HSE06-D3(BJ)//r2SCAN+rVV10 predicts that the ligand transfer F* + B(CH3)3 → CH3* + BF(CH3)2, which hands CH3 to a top Al atom (originally bonded to 2 O and 2 F) on fluorinated α-Al2O3 (0001) surface with an F coverage of 10.2 nm⁻² (lateral cell area of 1.37 nm²) (remark: not checked against measurements; the starting site has a lower form) has an energy of the most stable bound configuration located relative to reactants at infinite separation of -0.78 eV and a ΔE from the most strongly bound state found to the isolated products of 0.80 eV.
harmonic transition-state theory on optB88-vdW//rev-vdW-DF2 predicts that CH3OH* → CH2OH* + H* on Rh(211) precovered with 1.7 hfac nm⁻² (1.78 nm² cell, hfac: hexafluoroacetylacetonate) (remark: the same calculation in rev-vdW-DF2 missed its lab check on clean surfaces' barriers; the layer has a lower arrangement that the search missed; the layer rearranges into a higher form than its reference, and a lower one may exist; the search may have missed a lower arrangement of the layer) has a log10(k_f/s⁻¹) at 200 °C of 6.0, a log10(k_f/s⁻¹) at 300 °C of 7.0, a log10(k_f/s⁻¹) at 400 °C of 7.7 and a log10 of the reverse rate coefficient in s⁻¹ per surface site at 300 °C, for unit coverages of the reacting species of 6.3.
HSE06 (partly with r2SCAN force constants) + T-matrix and Boltzmann transport predicts that the N_{O} defect in monoclinic hafnium oxide (space group P2_1/c, #14) (CN = 3 O site, charge +4, 1 unpaired electron, N relaxed away from the lattice site (vacancy plus neighbouring interstitial-like), free-carrier scattering neglected, 1e20 defects per cm³) (remark: the same calculation in r2SCAN missed its lab check on dopants that give free carriers; the defect's scattering is probably a little low; leaves out scattering by the defect's spin or reorientation; the host's anharmonic force constants fit less well than usual) has an average phonon-defect scattering rate at 1.5 THz of 11 ns⁻¹, an average phonon-defect scattering rate at 2 THz of 35 ns⁻¹, an average phonon-defect scattering rate at 3 THz of 100 ns⁻¹, an average phonon-defect scattering rate at 4 THz of 130 ns⁻¹, an average phonon-defect scattering rate at 6 THz of 170 ns⁻¹ and an average phonon-defect scattering rate at 8 THz of 170 ns⁻¹.
harmonic transition-state theory on RPBE//rev-vdW-DF2 predicts that the reaction Ni(iPr-amd)2* + H* → Ni(iPr-amd)* + HiPr-amd* on Si-terminated NiSi2(111) (HiPr-amd: N,N'-diisopropylacetamidine, iPr-amd: N,N'-diisopropylacetamidinate) (remark: the path may rise further; only an estimate, as no saddle converged) has a 200 °C forward rate constant per site at unit coverages, log10(k/s⁻¹) of -6.5, a 300 °C forward rate constant per site at unit coverages, log10(k/s⁻¹) of -3.2, a 400 °C forward rate constant per site at unit coverages, log10(k/s⁻¹) of -0.8 and a log10 of the reverse rate coefficient in s⁻¹ per surface site at 300 °C, for unit coverages of the reacting species of -23.5.
HSE06-D3(BJ)//r2SCAN+rVV10 predicts that the reaction N-SiH(NMe2)2* + NH3 + NH3 → N-SiH(NH2)(NMe2)* + HNMe2 + NH3 (co-reactant's ligand exchange; following N-H* + SiH(NMe2)3 → N-SiH(NMe2)2* + HNMe2; the grafted Si is bonded to one NH of the surface) on β-phase Si3N4(0001) at coverages of 6.0 NH2 nm⁻² and 6.0 NH nm⁻² (periodic cell with a 1.50 nm² cross section) has a theoretical E_gap (thin slab, incl. surface states, before reaction) of 4.16 eV, a pre-reaction HOMO level of the slab relative to E_vac of -5.01 eV, an E_LUMO of the slab vs. vacuum (before the step) of -0.84 eV, a theoretical transition-state bandgap of the thin slab with surface states included of 3.75 eV, a theoretical energy gap of the reacted thin slab including surface states once any gaseous product has left of 4.35 eV and an energy of the slab's highest occupied state with respect to vacuum after reaction and desorption of any gaseous byproduct of -5.30 eV.
r2SCAN-D4//ωB97X-D3(BJ) gives the gas-phase ligand exchange ZrH2Cl2 + SiH4 → ZrH3Cl + SiH3Cl (remark: not checked against measurements; the saddle lies below the separated products) a singlet TS enthalpy relative to isolated reactants (T = 298 K) of 92.8 kJ mol⁻¹.
rev-vdW-DF2 + harmonic transition-state theory gives N in-diffusion at Mo(321) (stepped surface) (10.8 N/nm² (6/cell), weakest-bound adatom, surface → subsurface (≤ 2.15 Å deep), most stable site of each, rest on the surface) (remark: not checked against measurements; a whole plane shifted sideways, so it may depend on the slab's size) a base-10 logarithm of the rate constant in s⁻¹ at 200 °C of -7.8, a base-10 logarithm of the rate constant in s⁻¹ at 300 °C of -4.1 and a base-10 logarithm of the rate constant in s⁻¹ at 400 °C of -1.6.
r2SCAN+rVV10 gives NO on a fluorinated β-Ga2O3(010) slab with 2.9 terminal and 8.7 bridging F per square nanometre (molecular adsorbate, areal density 0.73 nm⁻²) (remark: the surface is metastable, as it has a lower form) a net atoms-in-molecules (Bader) charge on the adsorbate of 0.10 e, a vacuum level shift ΔE_vac due to adsorption of -0.38 eV and an adsorbate spin magnetic moment from Hirshfeld partitioning (absolute value) of 0.86 μB.
BEEF-vdW on rev-vdW-DF2 geometries predicts that an ordered monolayer of the aminosilane C15H36N2Si (O-H* + R-SiMe2(NMe2) → O-SiMe2R* + HNMe2, R = 11-aminoundecyl) on 4H-SiC(0001), with one OH on each top Si atom (2.44 molecules per nm², 1 per cell) (remark: not checked against measurements; on the hexagonally stacked one of this polytype's two terraces) has an average reaction energy per adsorbate (uncoated surface and gas as reference, negative = favourable) of -0.47 eV.
LAK on r2SCAN geometries gives an O atom (bonded to 2 In and 1 Ga; 2.53 Å from the defect) at interstitial H (charge +1; as a hydroxyl; nearest metals Ga at 2.4 Å, Ga at 2.5 Å, In at 2.7 Å, Ga at 2.9 Å and Ga at 3.0 Å) in amorphous 2:3:1 indium-gallium-zinc oxide (remark: such values missed their lab check; a learned potential made the glass) a ¹⁷O quadrupole coupling constant (C_Q) of 4.03 MHz.
HSE06 ΔSCF on r2SCAN+rVV10 geometries gives an O atom (bonded to H and C, and to Si of the surface; donating an H bond to F) of intact adsorbed MeOH on α-quartz SiO2(0001) with 9.7 F per nm² (surface concentration Γ = 0.70 nm⁻²) (remark: not checked against measurements) an O 1s BE shift from O bonded to H and C in methanol vapor of 1.17 eV.
r²SCAN gives P on N's site next to interstitial N in wurtzite GaN (space group P63mc) (charge +1, C1 symmetry, atom: the defect's N, with 4 Ga as neighbours) an Einstein wavenumber ν̃_E in the stiffest direction with the remaining atoms held fixed of 704 cm^-1, a middle principal Einstein frequency of the atom with the rest of the lattice held fixed of 609 cm^-1 and an Einstein-oscillator wavenumber ν̃_E for one atom vibrating along its axis of smallest force constant in an otherwise rigid lattice of 562 cm^-1.
RPBE//rev-vdW-DF2 gives the Si3H8* → SiH3SiH2SiH2* + H* step on NiSi(111) with Ni/Si termination and a dmap precoverage of 1.9 nm⁻² (1.54 nm² cell, dmap: 1-dimethylamino-2-propoxide) (remark: the layer has a lower arrangement that the search missed; getting through the layer probably has a higher barrier; no saddle, as the path falls straight to the products) an E_max(proposed path) − E(gas-phase reactant) of 0.51 eV.
harmonic transition-state theory on RPBE//rev-vdW-DF2 predicts that the reaction Mo((CH3)3CN)2(N(CH3)2)2* → Mo((CH3)3CN)2(N(CH3)2)* + N(CH3)2* on Si-terminated tetragonal MoSi2(112) precovered with 2.4 N(CH3)2 per nm² (simulation cell of 1.65 nm² in the surface plane) (remark: the surface itself rearranges; the layer rearranges into a higher form than its reference, and a lower one may exist; may be too fast, as any rise to the separated fragments isn't counted) has a base-10 logarithm of the reaction probability per incident gas molecule at 300 °C, if not blocked by the layer of -40.6.
r²SCAN gives an O atom (bonded to 1 Ga and 2 Zn; 1.67 Å from the defect) at interstitial H (charge +1; as a hydroxyl; nearest metals Zn at 2.5 Å, Ga at 2.5 Å, Zn at 2.5 Å, Zn at 2.6 Å and Zn at 2.7 Å) in gallium zinc oxide (amorphous, 1 Ga per 5 Zn) (remark: not checked against measurements; a learned potential made the glass; without the cell's charged background, about 0.2 eV higher per unit of positive charge; with the core hole its sign may differ) an initial-state O 1s binding energy relative to the average for oxygen in the defect-free film of -0.29 eV and an initial-state chemical shift of the O 1s XPS binding energy from the same atom's defect-free value of 0.12 eV.
DD-r2SCAN gives Mn on Sn's site in rutile SnO2 (space group P42/mnm) (net spin 3 μB at charge 0 and 4 μB at charge -1) a mass-weighted atomic displacement between the relaxed 0 and -1 charge states of 1.77 amu^½ Å and a ΔR_max between charge states 0 and -1 of 0.18 Å.
HSE06 gives the (Ge_{Al} + S_{N}) complex in 2H-aluminum nitride (most stable geometry for each charge state) (remark: not checked against measurements) a lowest principal value of the force dipole tensor at defect charge q = 0 (positive when it dilates the crystal) of 20.9 eV, a second-largest principal component of the elastic dipole tensor for charge state 0 (positive if the defect expands the lattice) of 21.7 eV and a P_1 in the 0 charge state (elastic dipole principal values ordered P_1 ≥ P_2 ≥ P_3, positive for dilatation of the crystal) of 26.5 eV.
HSE06//r2SCAN+rVV10 predicts that the reaction 1/2 O2(g) → O(surface) on 26.5 O per nm² adsorbed on fully H-capped Ge(110) (one H on every topmost Ge) (lateral cell area of 1.36 nm²) (remark: r2SCAN+rVV10 missed its lab check on metals; a rebuilt layer, which a real surface needn't reach) has an average ΔE of reaction over the coverage range from zero to the present coverage of -2.47 eV and a mean differential reaction energy over the coverage step from 17.7 per nm² to this coverage of -2.28 eV.
PBEsol (partly with r2SCAN force constants) + T-matrix and Boltzmann transport gives the Ca_{In} defect in bixbyite indium oxide (In site with C2 symmetry, charge state +1, free-carrier scattering neglected, defect concentration 1 × 10²⁰ cm⁻³) (remark: the same calculation in r2SCAN missed its lab check on dopants that give free carriers) a ⟨τ_ph-def⁻¹⟩ at 0.5 THz (mass difference only) of 0.0071 ns⁻¹, a ⟨τ_ph-def⁻¹⟩ at 1 THz (mass difference only) of 0.11 ns⁻¹, a ⟨τ_ph-def⁻¹⟩ at 1.5 THz (mass difference only) of 0.52 ns⁻¹, a ⟨τ_ph-def⁻¹⟩ at 2 THz (mass difference only) of 1.6 ns⁻¹, a ⟨τ_ph-def⁻¹⟩ at 3 THz (mass difference only) of 7.7 ns⁻¹ and a ⟨τ_ph-def⁻¹⟩ at 4 THz (mass difference only) of 28 ns⁻¹.
ωB97M-V/SMD//B3LYP-D4 predicts that the aqueous cleavage of the Si-H bond of SiH(SiH3)(OH)-H (a cluster model of silicon) by water (3 further explicit waters, in pure water, associative path) (remark: this method missed its lab check) has a relative electronic energy of the pre-reactive complex (separated reactants set to zero) of -28.5 kJ mol⁻¹, a ΔE_elec of TS1 (Si–O formation, 2 H transfers) vs. separated reactants of 48.8 kJ mol⁻¹, an electronic energy change on forming the intermediate adduct from the isolated reactants of 42.8 kJ mol⁻¹, an electronic energy of the second transition state (Si–H bond breaking with hydrogen transfer) with respect to the isolated reactants of 61.5 kJ mol⁻¹ and an electronic energy change from the isolated reactants to the product complex of -87.9 kJ mol⁻¹.
r2SCAN+rVV10 gives the etch step (*Si)GeCl3 + *Si-Cl → *Si-*Si + GeCl4(g), where the two that stay were already bonded before the step (GeCl4 leaving, with a neighbour's Cl; once the site has reacted with 2 HCl) on (100) surface of Si0.5Ge0.5 in the 2×1 reconstruction with one Cl at each end of every dimer (four-coordinate Ge site, Ge-Cl = 2.15/2.15/2.15 Å and Ge-Si = 2.43 Å in the initial state, 2.43 Å bond dissociates, 1.22 nm² periodic cell) (remark: includes the strain of a crowded layer; one random arrangement of the alloy) a ZPE correction to the activation barrier of -0.05 eV.
PBEsol gives cubic boron arsenide (space group F-43m, #216) (under equibiaxial tensile strain in the (111) plane, relaxed along the normal) (remark: not checked against measurements) a theoretical strength σ_th under biaxial loading (first maximum of true stress vs. strain) of 28.0 GPa and an engineering strain at the ideal biaxial strength of 20 %.
r2SCAN + a Boltzmann size-effect model gives orthorhombic CaAu2 (space group Imma, #74) ((001) single crystal, transport along [100], fully diffuse surface scattering (p = 0)) (remark: not checked against measurements; its bulk resistivity comes from a calculation that missed its lab check) an electrical resistivity at T = 295 K for a square cross-section interconnect line with 5 nm width of 28.6 μΩ cm, an electrical resistivity at T = 295 K for a square cross-section interconnect line with 10 nm width of 19.3 μΩ cm and an electrical resistivity at T = 295 K for a square cross-section interconnect line with 20 nm width of 14.4 μΩ cm.
DD-PBE0 on HSE06 geometries predicts that a vanadium atom occupying a Ge lattice site in rutile germanium dioxide (space group P4_2/mnm, #136) (charge 0, spin 1/2, about D2h symmetry, nucleus: V with 6 O at 1.91 to 1.92 Å, part of the defect and with the most spin) (remark: not checked against measurements) has a ⁵¹V quadrupolar coupling constant of -10.9 MHz.
r2SCAN molecular dynamics gives the recoil ejection of H from the surface of hydroxylated m-ZrO2(001) (7.5 bridging OH nm⁻²) (H recoil perpendicular to and away from the surface, outermost site, 1 H–O surface bond, cell area 1.07 nm², 0 K) (remark: not checked against measurements) an estimated kinetic energy remaining in the outward motion of H once free of the surface, given a recoil of 6.695 eV of 0.42 eV and an estimated kinetic energy remaining in the outward motion of H once free of the surface, given a recoil of 7.472 eV of 1.58 eV.
ωB97M-V/SMD//B3LYP-D4 gives the second transition state in the aqueous cleavage of the Si-O bond of SiH(CH3)2-OSiH3 (a cluster model of a silylated oxide or low-k film) by HF2⁻ (3 further explicit waters, etchant at 1 mol/L, associative path; at this point: Si-O breaks and H transfer) a Wiberg index of the scissile Si–O bond to the leaving group of 0.19, an IAO atomic charge at the Si centre of 1.40 e and a charge of the departing O atom in the intrinsic atomic orbital basis of -0.97 e.
ωB97M(2) with measured sublimation enthalpies predicts that the reaction Ru(acac)2(CO)2(g) + 2 BH3(g) → Ru(s) + 2 BH2OC(CH3)(CHC(CH3)(O))(g) + 1/3 CHCCHCO(g) + 2/3 HCHO(g) + 1/2 O2(g) (acac: acetylacetonate) (remark: the same calculation in ωB97M-V missed its lab check) has a Δ_rH(298 K) of 0.14 eV.
HSE06 gives the (Al_{Zn} + Cu_{Zn}) complex in wurtzite zinc oxide (charge +1, spin 1/2, about Cs symmetry, nucleus: O with 1 Cu at 1.92 Å and 3 Zn at 1.99 Å, 1.92 Å from the atom with the most spin) a ¹⁷O A_iso of -36.2 MHz, an anisotropic ¹⁷O hyperfine coupling constant b (A∥ = a + 2b) of -15.3 MHz, a C_Q(¹⁷O) of -1.75 MHz, an asymmetry parameter η of 0.00, a spin-up minus spin-down electron count in the atom's Voronoi cell of 0.085 electrons and a N_s↑ − N_s↓ in the atom's PAW sphere of 0.005 electrons.
RPBE//r2SCAN+rVV10 gives the reaction Co(N2H4)* + N2H4(g) → Co(N2H4)2* at the added Co atom (originally bonded to 4 Cl) on CoCl2(10-14) with one added CoCl2 unit (lateral cell area of 1.49 nm²) (remark: not checked against measurements; its electronic state is in doubt) a ΔE_rxn for the ligand-uptake step of -0.49 eV.
LAK on r2SCAN geometries gives an O atom (bonded to 3 Ga; 2.96 Å from the defect) at an O vacancy holding two H (charge +2; as one H on metal and a hydroxyl; the missing O was bonded to 2 Ga and 1 Zn; nearest metals Ga at 1.8 Å, Ga at 1.9 Å, Zn at 3.2 Å, Ga at 3.4 Å and Ga at 3.5 Å) in gallium zinc oxide (amorphous, 2 Ga per 1 Zn) (remark: such values missed their lab check; a learned potential made the glass) a ¹⁷O quadrupole coupling constant (C_Q) of 4.26 MHz.
BEEF-vdW on rescaled rev-vdW-DF2 geometries gives a layer of N atoms adsorbed on the (210) surface of TiSi terminated by Si and Ti (axes b < c < a, 10.3 N atoms/nm²) (remark: the same calculation in rev-vdW-DF2 missed its lab check on pure metals; the layer reconstructs the surface, and other reconstructions may be lower; metastable, as a structure with one of the layer's atoms under the surface lies lower) an average N adsorption energy referenced to gaseous NH3 less 3/2 H2, negative if exothermic of -0.06 eV.
transition-state theory with Eckart tunneling on CCSD(T)//ωB97X-D3(BJ) predicts that the gas-phase ligand exchange IrHF5 + AlH3 → IrH2F4 + AlH2F (remark: not checked against measurements; in ωB97M-V at 300 °C it's limited by collisions, so only an upper bound; needs a change of spin, so may be far slower; overstated, as the saddle lies below the reactants; a path in another spin may be far faster; strong spin-orbit coupling is left out; its basis overbinds saddles with such heavy atoms, so the barrier is probably too low) has a log₁₀ of the high-pressure limiting rate coefficient in cm³ molecule⁻¹ s⁻¹ for the quartet channel at 100 °C of -9.4, a log₁₀ of the high-pressure limiting rate coefficient in cm³ molecule⁻¹ s⁻¹ for the quartet channel at 200 °C of -9.3, a log₁₀ of the high-pressure limiting rate coefficient in cm³ molecule⁻¹ s⁻¹ for the quartet channel at 300 °C of -9.3 and a log₁₀ of the high-pressure limiting rate coefficient in cm³ molecule⁻¹ s⁻¹ for the quartet channel at 400 °C of -9.2.